r2SCAN+rVV10 gives the reaction Si-H + H2 → Si-H + H2 of one molecule with one Si-H bond in a-SiC:H with 42 at.% H (modeled as Si40C44H60) (scissile bond 1.49 Å, one site picked for a low-lying TS, Si reaction center bound to 1 H and 3 C, departing H bound to 1 Si) (remark: this method missed its lab check on reaction energies; the glass is a bond-switching model; an exchange, so it measures only a rearrangement of the glass) a ΔEr (free gas + empty glass → reacted glass + free gaseous byproduct, < 0 if favorable) of 0.00 eV.
RPBE//rev-vdW-DF2 gives hydrogen transfer from CH3CH2CH2C* to the Sc/Si-terminated ScSi(010) surface (c < a < b axis convention) to give CH3CH2CHC* and H* (remark: the program warned about an electronic state) an intrinsic activation energy of the surface step, from the adsorbed reactant of 0.75 eV.